According to r2SCAN meta-GGA, NdPdSb (P6$_3$/mmc) has a shortest Pd–Sb bond length of 2.65 Å and a shortest Nd–Pd bond length of 3.32 Å.
According to r2SCAN meta-GGA, NbW$_4$Mo (C2/m) has a shortest W–W distance of 2.74 Å, a shortest Nb–Mo bond length of 2.75 Å and a shortest W–Mo bond length of 2.75 Å.
At the r2SCAN meta-GGA level, RbBiZnF$_6$ (P$\bar{3}$1c) shows a shortest Zn–F bond length of 2.04 Å, a shortest Bi–F bond length of 2.27 Å and a shortest Rb–F bond length of 2.84 Å.
According to r2SCAN meta-GGA, MgRu5Si4 (P4/mmm) has a shortest Ru–Si bond length of 2.42 Å and a shortest Mg–Ru bond length of 2.73 Å.
At the r2SCAN+U level, NiRhF$_6$ (P312) shows a shortest Rh–F bond length of 1.92 Å and a shortest Ni–F bond length of 2.00 Å.
According to r2SCAN+rVV10, ScZr4Te8 (R-3m) has a shortest Sc–Te bond length of 2.87 Å and a shortest Zr–Te bond length of 2.88 Å.
At the r2SCAN meta-GGA level, Ca$_3$Ag$_3$Sb$_2$P (P$\bar{6}$2m) shows a shortest Ag–P bond length of 2.82 Å, a shortest Ag–Sb bond length of 2.89 Å and a shortest Ca–P bond length of 2.89 Å.
At the r2SCAN meta-GGA level, Au$_6$ZnGe$_2$ (C2/m) shows a shortest Au–Ge bond length of 2.65 Å and a shortest Au–Zn bond length of 2.71 Å.
According to r2SCAN meta-GGA, Sc2RhPd (Fm-3m) has a shortest Sc–Pd bond length of 2.82 Å and a shortest Sc–Rh bond length of 2.82 Å.
At the r2SCAN meta-GGA level, Sc$_2$ZrNiCu$_2$Al$_3$ (Amm2) shows a shortest Ni–Al bond length of 2.50 Å, a shortest Cu–Al bond length of 2.55 Å, a shortest Sc–Ni bond length of 2.70 Å and a shortest Zr–Ni bond length of 2.71 Å.
At the r2SCAN meta-GGA level, MgCuAl (Imma) shows a shortest Cu–Al bond length of 2.53 Å and a shortest Mg–Cu bond length of 2.88 Å.
At the r2SCAN meta-GGA level, Y$_2$Ir$_3$PtGe$_4$ (P$\bar{4}$m2) shows a shortest Ir–Ge bond length of 2.39 Å, a shortest Pt–Ge bond length of 2.52 Å and a shortest Y–Ir bond length of 3.17 Å.
At the r2SCAN meta-GGA level, Rb$_2$KHfOF$_5$ (I4mm) shows a shortest Hf–O bond length of 1.87 Å, a shortest Hf–F bond length of 2.04 Å, a shortest K–F bond length of 2.51 Å and a shortest Rb–F bond length of 3.08 Å.
At the r2SCAN meta-GGA level, TiOsGe (Ima2) shows a shortest Os–Ge bond length of 2.45 Å and a shortest Ti–Ge bond length of 2.64 Å.
At the r2SCAN+rVV10 level, TlAcI4 (C2/m) shows a shortest Ac–I bond length of 3.22 Å and a shortest Tl–I bond length of 3.47 Å.
According to r2SCAN+rVV10, C$_{12}$H$_{10}$N$_4$ (P2$_1$/c) has a shortest C–H bond length of 1.08 Å, a shortest C–N bond length of 1.29 Å and a shortest C–C distance of 1.38 Å.
According to r2SCAN meta-GGA, ZrPd$_2$Zn$_3$ (P4mm) has a shortest Pd–Zn bond length of 2.63 Å and a shortest Zr–Pd bond length of 2.88 Å.
According to r2SCAN+U, BaYCo4O7 (Cc) has a shortest Co–O bond length of 1.84 Å, a shortest Y–O bond length of 2.21 Å and a shortest Ba–O bond length of 2.72 Å.
At the r2SCAN+U+rVV10 level, Fe$_3$Cl$_8$ (C2/m) shows a shortest Fe–Cl bond length of 2.15 Å.
According to r2SCAN meta-GGA, Pd$_3$Ag$_2$Se$_2$ (C2/m) has a shortest Pd–Se bond length of 2.51 Å and a shortest Pd–Ag bond length of 2.80 Å.
At the r2SCAN+rVV10 level, Na2CaMgSb2 (Pmc21) shows a shortest Mg–Sb bond length of 2.83 Å, a shortest Na–Sb bond length of 3.07 Å and a shortest Ca–Sb bond length of 3.15 Å.
According to r2SCAN meta-GGA, CoSn$_4$ (I4$_1$/acd) has a shortest Co–Sn bond length of 2.67 Å.
At the r2SCAN meta-GGA level, FePd$_9$Ga$_2$ (P4/mmm) shows a shortest Fe–Pd bond length of 2.72 Å, a shortest Pd–Pd distance of 2.72 Å and a shortest Pd–Ga bond length of 2.73 Å.
According to r2SCAN+rVV10, RbNaTlSe$_2$ (C2/m) has a shortest Tl–Se bond length of 2.78 Å, a shortest Na–Se bond length of 2.79 Å and a shortest Rb–Se bond length of 3.37 Å.
At the r2SCAN+U level, CuTi2O2(PO4)2 (P21/c) shows a shortest P–O bond length of 1.53 Å, a shortest Ti–O bond length of 1.76 Å and a shortest Cu–O bond length of 1.96 Å.
At the r2SCAN meta-GGA level, Ti$_6$Fe$_5$Zn (Immm) shows a shortest Ti–Fe bond length of 2.57 Å and a shortest Ti–Zn bond length of 2.65 Å.
According to r2SCAN+rVV10, C$_{26}$H$_{22}$N$_4$O$_2$ (P$\bar{1}$) has a shortest H–O bond length of 1.01 Å, a shortest C–H bond length of 1.08 Å, a shortest C–N bond length of 1.34 Å, a shortest C–O bond length of 1.35 Å and a shortest C–C distance of 1.38 Å.
According to r2SCAN meta-GGA, La$_3$Ir$_2$Pd$_2$Sn$_4$ (Immm) has a shortest Ir–Sn bond length of 2.62 Å, a shortest Pd–Sn bond length of 2.62 Å, a shortest La–Ir bond length of 3.34 Å and a shortest La–Pd bond length of 3.42 Å.
At the r2SCAN+rVV10 level, CsCuCrTeSe$_2$ (P2$_1$/m) shows a shortest Cu–Se bond length of 2.38 Å, a shortest Cr–Se bond length of 2.51 Å, a shortest Cu–Te bond length of 2.59 Å and a shortest Cs–Se bond length of 3.51 Å.
At the r2SCAN meta-GGA level, CrCo$_2$Zn$_2$ (I4/mmm) shows a shortest Cr–Co bond length of 2.43 Å and a shortest Co–Zn bond length of 2.49 Å.
According to r2SCAN meta-GGA, La$_3$Rh$_2$Ag$_2$Ge$_4$ (Immm) has a shortest Rh–Ge bond length of 2.47 Å, a shortest Ge–Ge distance of 2.51 Å, a shortest Ag–Ge bond length of 2.54 Å and a shortest La–Ge bond length of 3.27 Å.
According to r2SCAN meta-GGA, Ba$_4$Pt$_2$Zn (Cm) has a shortest Pt–Zn bond length of 2.67 Å, a shortest Ba–Pt bond length of 3.18 Å and a shortest Ba–Zn bond length of 3.24 Å.